DFT results

We ran harmonic transition-state theory on optB88-vdW//rev-vdW-DF2 on breakdown of Al(CH3)Cl already adsorbed on ruthenium (0001) into AlCl* and CH3* (remark: the same calculation in rev-vdW-DF2 missed its lab check on barriers; no saddle was found on the path) and found that its log10(k1/s⁻¹), forward step, T = 200 °C is 9.9, its log10(k1/s⁻¹), forward step, T = 300 °C is 10.5, its log10(k1/s⁻¹), forward step, T = 400 °C is 10.9 and its log10 of the reverse rate constant in s⁻¹ at 300 °C, per site at unit coverages is 9.1.
When the reaction Sn(SiH3)3(g) + e⁻ → Sn(SiH3)2(g) + SiH3⁺(g) + 2e⁻ is calculated with CCSD(T)//ωB97X-D3(BJ) (remark: not checked against measurements), the thermochemical onset at 0 K is 10.05 eV.
We ran DFT-LDA on wurtzite-type AlN ((0001) film at +3% biaxial strain) (remark: not checked against measurements) and found that its ε⊥(0) relative to c at fixed strain is 8.60 and its static relative permittivity εr along c at constant strain is 10.27.
When tetragonal (P42/nmc) HfO2 with Y on 6.25% of the cation sites and compensating vacancies on 1.56% of the O sites (stress-free, one quasi-random Hf30Y2O63 cell) is calculated with r2SCAN+rVV10, the shortest edge length of the pseudo-cubic unit cell is 5.065 Å, the intermediate pseudo-cubic cell parameter is 5.072 Å and the longest pseudocubic axis is 5.153 Å.
We ran r2SCAN meta-GGA on an O atom (neighbours In at 2.08 Å (which has 4 O), In at 2.09 Å (5 O), In at 2.21 Å (6 O); 2.28 Å from the defect) at an O vacancy (charge +2; the missing O was bonded to 4 In; nearest metals In at 2.3 Å, In at 2.3 Å, In at 2.6 Å, In at 2.6 Å and In at 3.3 Å) in amorphous In-Ga-Zn oxide (In:Ga:Zn = 4:2:3) (remark: such values missed their lab check; a learned potential made the glass) and found that its oxygen-17 quadrupolar coupling C_Q is 5.34 MHz and its quadrupole asymmetry parameter η is 0.73.
When a Zn atom (neighbours O at 1.91, 1.91, 1.97 and 2.39 Å; nearest metal Ga at 2.84 Å; 2.69 Å from the defect) at an O vacancy (charge +2; the missing O was bonded to 1 In, 1 Ga and 1 Zn; nearest metals In at 2.2 Å, Ga at 2.4 Å, Zn at 2.7 Å, Zn at 2.8 Å and In at 3.2 Å) in amorphous InGaZnO4 is calculated with LAK ΔSCF on r2SCAN geometries (remark: not checked against measurements; a learned potential made the glass; without the cell's charged background, about 0.2 eV higher per unit of positive charge), the Zn 2p core-level shift (CLS) from the mean Zn binding energy in the pristine film is 0.74 eV.
We ran a collision-limit estimate on r2SCAN-D4//PBE0-D3(BJ) on the gas-phase reaction Ti(NH2)(NMe2)3 → Ti(NMe2)3 + NH2 (remark: not checked against measurements) and found that its log10 of an upper bound on the high-pressure rate constant in s⁻¹ at 200 °C is -23.6, its log10 of an upper bound on the high-pressure rate constant in s⁻¹ at 300 °C is -16.5 and its log10 of an upper bound on the high-pressure rate constant in s⁻¹ at 400 °C is -11.5.
We ran HSE06 ΔSCF on r2SCAN geometries on an O atom (of a hydroxyl; neighbours Ga at 1.85 Å (which has 4 O), Zn at 2.00 Å (3 O); H at 0.983 Å; 0.98 Å from the defect) at interstitial H (charge -1; as a hydroxyl; nearest metals Ga at 2.5 Å, Zn at 2.5 Å, Ga at 2.6 Å, In at 3.0 Å and Zn at 3.4 Å) in In-Ga-Zn oxide (amorphous, 1:3:2 metal atomic ratio) (remark: a learned potential made the glass; metals trap two of the electrons, and in HSE06 such forms are almost never as stable as charge +1; without the cell's charged background, about 0.2 eV higher per unit of positive charge) and found that its O 1s core-level shift (CLS) from the mean O binding energy in the pristine film is 0.80 eV.
When tetragonal (P42/nmc) Hf0.5Zr0.5O2 with Al on 12.5% of the cation sites, Ge on 6.25% of the cation sites and compensating vacancies on 3.12% of the O sites (stress-free, one quasi-random Hf13Zr13Al4Ge2O62 cell) is calculated with HSE06 on r2SCAN+rVV10 geometries (remark: the same calculation in r2SCAN+rVV10 missed its lab check; the polar phase is strongly distorted; the tetragonal cell is distorted, and is tetragonal only on average), the E − E_Pca2_1 is -80.9 meV per formula unit.
We ran r2SCAN+rVV10 on a free-standing (111) slab of polar orthorhombic (Pca21) HfO2 with 5 cation layers (polar axis c, at -1.5% biaxial strain, with 1 × (OH⁻ added on the positive face and H⁺ added on the negative face) per 44 Å² cell) (remark: the same calculation in HSE06 missed its lab check; sensitive to the arrangement of H; the k-mesh can miss a band edge) and found that its bulk-referenced ionization potential of the positively polarized surface is 6.96 eV and its ionisation potential from the bulk valence band maximum at the negatively polarised face is 6.65 eV.
We ran r2SCAN-D4//ωB97X-D3(BJ) on the gas-phase DEA reaction MoBr(CO)4 + e⁻ → Mo(CO)4 + Br⁻ (remark: not checked against measurements) and found that its thermochemical onset at 0 K is -0.74 eV.
When gaseous SiH3OO (name: silylperoxyl radical) is calculated with binary-encounter-Bethe (BEB) theory on Hartree-Fock orbitals with an ωB97M-V threshold (remark: not checked against measurements), the electron energy at the peak of the ionisation cross section is 85 eV.